DFT results

DFT-r2SCAN predicts that tetragonal SnFe2SrO6 (P4/mmm) (at p = 8 GPa) has an electronic density of states near the Fermi level (within about 0.2 eV) of 0.303 states/eV per atom, a spin polarisation of the electronic states near the Fermi level of -5.50 % and a largest local magnetic moment (spin contribution) of 2.922 Bohr magnetons.